[TASK] Si_2O≡Si dangling bond near the Si(001)/HfO2 interface, 0.6 Å into the Si from interface 2, the lower (001) face of Si against HfO2 (remark: one site in one model; the same calculation in HSE06 failed its lab check): (0/-1) charge transition level above the Si VBM = 0.87 eV
[r²SCAN] interstitial hydrogen near the Si(001)/SiO2 interface (model 2), 0.1 Å into the Si from interface 2, bonded to 2 Si at charge +1, bonded to 1 Si at charge -1 (remark: one site in one model; the same calculation in HSE06 missed its lab check): (+1/0) charge transition level above the Si VBM = 0.34 eV
[HSE06] nitrogen vacancy (V_N) in the vicinity of the Si3N4/Si(001) interface, 0.2 Å into the amorphous Si3N4 from interface 2, at a site bonded to 3 Si (remark: one site in one model; a nearby site is lower; a lower state of another sort isn't counted; this method missed its lab check): (+3/+1) charge transition level above the Si VBM = 0.03 eV, trap level depth E_c − E_t for the +3/+1 transition, relative to E_c of silicon = 1.09 eV, ε(+3/+1) − E_VBM, a-Si3N4 = 1.47 eV, energy from the +3/+1 transition level up to the amorphous Si3N4 CBM = 2.97 eV, (+1/0) charge transition level above the Si VBM = 0.64 eV, trap level depth E_c − E_t for the +1/0 transition, relative to E_c of silicon = 0.49 eV
[HISS] O vacancy near the interface of Hf0.5Zr0.5O2 on SiO2 on Si(001), 0.8 Å into the amorphous SiO2 from interface 3, the second interface of SiO2 with Hf0.5Zr0.5O2, at a site bonded to 1 Hf + 1 Si + 1 Zr (remark: one site in one model; one charge is only metastable; the defect moves or rebonds away from this site; not converged with the cell's size; the same calculation in HSE06 missed its lab check): (+1/0) charge transition level above the Si VBM = -0.48 eV
[HISS] oxygen vacancy (V_O) in the vicinity of the HfSiO4/Si(001) interface, 5.7 Å into the amorphous HfSiO4 from interface 2, the lower (001) face of Si against HfSiO4, at a site bonded to 2 Si (remark: one site in one model; not converged with the cell's size; a lower structure may be missing; the same calculation in HSE06 missed its lab check): (+2/0) charge transition level above the Si VBM = 0.04 eV
[HISS] nitrogen vacancy (V_N) in the vicinity of the Si4O5N2/Si(001) interface, 3.7 Å into the amorphous Si4O5N2 from interface 2, at a site bonded to 3 Si (remark: one site in one model; a metastable level in HSE06; the same calculation in HSE06 missed its lab check): (0/-1) charge transition level above the Si VBM = 1.10 eV
[HSE06] O vacancy near the interface of ZrO2 on SiO2 on Si(001), 2.2 Å into the amorphous SiO2 from interface 1, the upper (001) face of Si against SiO2, at a site bonded to 2 Si (remark: one site in one model; one charge is only metastable; not converged with the cell's size; this method missed its lab check): (+2/0) charge transition level above the Si VBM = -0.89 eV, trap level depth E_c − E_t for the +2/0 transition, relative to E_c of silicon = 2.02 eV, ε(+2/0) − E_VBM, a-SiO2 = 2.90 eV, energy from the +2/0 transition level up to the amorphous SiO2 CBM = 4.58 eV, ε(+2/0) − E_VBM, a-ZrO2 = 2.20 eV, energy from the +2/0 transition level up to the amorphous ZrO2 CBM = 2.87 eV
[r²SCAN] oxygen vacancy (V_O) in the vicinity of the Si2N2O/Si(001) interface, 2.3 Å into the amorphous Si2N2O from interface 2, at a site bonded to 2 Si (remark: one site in one model; one charge is only metastable; includes a wider rearrangement of the stack; the same calculation in HSE06 missed its lab check): (+2/+1) charge transition level above the Si VBM = -0.27 eV, (+2/0) charge transition level above the Si VBM = -0.77 eV, (+1/0) charge transition level above the Si VBM = -1.27 eV
[HISS] nitrogen replacing a dangling-bond silicon atom back-bonded to three silicon atoms close to the Si(001)–Al2O3 interface, 0.9 Å into the Si from interface 1, the upper (001) face of Si against Al2O3 (remark: one site in one model; one charge is only metastable; the same calculation in HSE06 missed its lab check): (0/-1) charge transition level above the Si VBM = 1.97 eV, (0/-2) charge transition level above the Si VBM = 1.78 eV, (-1/-2) charge transition level above the Si VBM = 1.58 eV